Calculated properties

| Formula | System | Functional | Remark | Result |
|---|---|---|---|---|
| surface dissociation step H₂(ad) → 2 H(ad) on molybdenum(110) with a pre-existing chlorine coverage of 5.3 atoms per nm² | A = 1.12 nm² | harmonic transition-state theory on optB88-vdW//rev-vdW-DF2 | the same calculation in rev-vdW-DF2 missed its lab check on clean surfaces' barriers | log10 of the forward rate coefficient in s⁻¹ at 200 °C 12.5; log10 of the forward rate coefficient in s⁻¹ at 300 °C 12.5; log10 of the forward rate coefficient in s⁻¹ at 400 °C 12.5; 300 °C reverse rate constant per site at unit coverages, log10(k/s⁻¹) 4.8; log₁₀ of the reaction probability per gas-surface collision at 300 °C, without blocking by the layer -1.5 |
| gaseous AlMe2(OAc) | - | PBE0-D3(BJ) | - | molecular dipole moment 2.21 D; HOMO energy, E_HOMO -7.49 eV; theoretical HOMO/LUMO gap, ΔEH-L 7.00 eV; zero-point vibrational correction 324.1 kJ mol⁻¹; standard entropy S° at 298 K 412 J/(mol K); calculated harmonic wavenumber of the strongest IR absorption band 1549 cm^-1 |
| cyclo[C(CHC)CCCHCH]* → cyclo[CCCCHCH]* + CHC* on the Ru(10-15) surface | - | RPBE//rev-vdW-DF2 | not checked against measurements | reaction energy E_rxn, non-interacting separate adsorbates 0.03 eV |
| the Σ51 (117)[1-10] symmetric tilt grain boundary in diamond-cubic Ge | - | r²SCAN | not checked against measurements; may depend on the cell's size | EGB 0.522 J m-2; grain boundary excess volume per unit area 0.34 Å |
| pristine TiN(100) | N atom (bonded to 2 C and Si) of intact adsorbed SiH3(NiPr2), adsorbate coverage of 0.86 per nm² | r²SCAN ΔSCF on r²SCAN+rVV10 geometries | its lab check passed, but had no case like this; the hole is probably overscreened in this small cell | N 1s BE (vs. EF, one-point calibration to experiment) 399.30 eV; N 1s chemical shift referenced to the substrate's own N 1s line 2.08 eV; final-state (screening) contribution to the N 1s binding energy shift from the substrate line 1.35 eV |
| reaction Pt(CH3)2(cod)(g) + 2 SiH3Cl(g) → PtSi(s) + SiCl2(g) + 4 C2H2(g) + 5 H2(g) + 2 CH3(g) | cod: 1,5-cyclooctadiene | r²SCAN+rVV10//rev-vdW-DF2 | this method missed its lab check, putting depositions too far uphill | electronic energy of reaction 13.41 eV; free energy change of the reaction at 200 °C, 1 bar of each gas 5.79 eV; free energy change of the reaction at 300 °C, 1 bar of each gas 4.45 eV; free energy change of the reaction at 400 °C, 1 bar of each gas 3.10 eV |
| interstitial oxygen in amorphous indium gallium zinc oxide (In:Ga:Zn = 4:2:3) | at a site where it rests at charge 0 as a peroxide ion, with O bonded to In at 2.12 Å, In at 2.20 Å, In at 2.55 Å, and O bonded to Zn at 1.94 Å, In at 2.18 Å, Ga at 2.23 Å | HSE | a learned potential made the glass; not checked against measurements, and a related check on crystals missed; one site in one model; includes a lasting rearrangement of the glass | ε(0/-2) − Ev 1.54 eV |
| gas-phase reaction SiMe4 + NH3 → SiMe3(NH2) + CH4 | - | transition-state theory on ωB97M(2)//PBE0-D3(BJ) | not checked against measurements; the barrier from the reactants' complex may be much higher | log10 of the pseudo-first-order rate constant in s⁻¹ at 100 Pa of co-reactant and 200 °C -21.3; log10 of the pseudo-first-order rate constant in s⁻¹ at 100 Pa of co-reactant and 300 °C -16.9; log10 of the pseudo-first-order rate constant in s⁻¹ at 100 Pa of co-reactant and 400 °C -13.8 |
| the reaction cyclo[CCCH2CHCHCHCHCH]* → cyclo[CCCH2CCHCHCHCH]* + H* on Al/Ir-terminated IrAl(110) | - | harmonic transition-state theory on RPBE//rev-vdW-DF2 | - | log10 of the forward rate coefficient in s⁻¹ at 200 °C -1.5; log10 of the forward rate coefficient in s⁻¹ at 300 °C 1.1; log10 of the forward rate coefficient in s⁻¹ at 400 °C 2.9; 300 °C reverse rate constant per site at unit coverages, log10(k/s⁻¹) 5.5 |
| antipolar orthorhombic (Pbca) Hf₀.₅Zr₀.₅O₂ where Nb fills 12.5% and charge-compensating vacancies fill 3.12% of the cation sites | fully relaxed, single Zr₁₄Hf₁₃Nb₄O₆₄ SQS | r²SCAN+rVV10 | - | effective number of nearest neighbors of Nb 6.1; average bond distance of Nb to its bonded neighbors 2.030 Å; effective number of nearest neighbors of Hf 6.8; average bond distance of Hf to its bonded neighbors 2.130 Å; effective number of nearest neighbors of Zr 6.7; average bond distance of Zr to its bonded neighbors 2.144 Å |
| gas-phase reaction WCl3(OH)3 → WCl2(OH)3 + Cl | - | ωB97M(2)//PBE0-D3(BJ) | - | BDE at 298 K 242.3 kJ mol⁻¹ |
| amorphous Al₂O₃ with 7.2 F atoms/nm² | surface Al atom (bonded to 2 F and 3 O; 1.5 Å below the surface's top heavy atom) | r²SCAN ΔSCF on r²SCAN+rVV10 geometries | its lab check passed, but had no case like this; one small patch, and a learned potential made the glass; the surface is metastable, as it has a lower form; its calibration, in a metal, may not carry over | Al 2p3/2 CEBE (vs. vacuum, calibrated to one measured line) 81.08 eV |
| O vacancy with added N near the amorphous Al₂O₃/amorphous InGaZnO₄ interface | d_int = 0.2 Å (in a-InGaZnO₄, from interface #1) | HISS | one site in one model; a lower structure may be missing; includes a wider rearrangement of the stack; not checked against measurements | reaction energy of passivation with N₂ as the atomic reservoir, EF at midgap of amorphous InGaZnO₄ (negative if exothermic) 0.96 eV; reaction energy of passivation by NH₃ with release of 3/2 H₂, Fermi level at midgap of amorphous InGaZnO₄ (negative = exothermic) 2.18 eV |
| rock-salt MgO Σ17 (410)[001] symmetric tilt grain boundary | - | r²SCAN | - | shortest distance between two magnesium atoms 2.82 Å; minimum Mg-O distance 1.93 Å; shortest distance between two oxygen atoms 2.82 Å |
| pristine NiAl(110) | C atom (bonded to 3 H and C) of intact adsorbed BuSH, adsorbate coverage of 1.08 per nm² | r²SCAN+rVV10 | - | bond distance R(C–H) 1.09 Å; C–C bond length 1.52 Å; z − z(top heavy atom of the adsorbate-free surface) 4.0 Å |
| β-Si3N4(0001) with 6.0 NH2 and 6.0 NH per nm² | reaction N-Si(SiCl3)Cl2* + NH3 → N-Si(SiCl3)Cl(NH2)* + HCl (co-reactant's ligand exchange; following N-H* + Si2Cl6 → N-Si(SiCl3)Cl2* + HCl; the grafted Si is bonded to one NH of the surface; SiCl3 = trichlorosilyl), 1.50 nm² cell | transition-state theory on ωB97M-V//r²SCAN+rVV10 | r2SCAN+rVV10 missed its lab check on barriers; the products lie above the transition state; the saddle may be that of another motion | log10 of the rate in s⁻¹ per unoccupied site for gas-phase reactant at 1 Torr crossing the barrier at 100 °C 0.5; log10 of the rate in s⁻¹ per unoccupied site for gas-phase reactant at 1 Torr crossing the barrier at 200 °C 0.9; log10 of the rate in s⁻¹ per unoccupied site for gas-phase reactant at 1 Torr crossing the barrier at 300 °C 1.3; log10 of the rate in s⁻¹ per unoccupied site for gas-phase reactant at 1 Torr crossing the barrier at 400 °C 1.5; log10 of the rate constant in s⁻¹ from the adsorbed state at 100 °C 6.2; log10 of the rate constant in s⁻¹ from the adsorbed state at 200 °C 7.9 |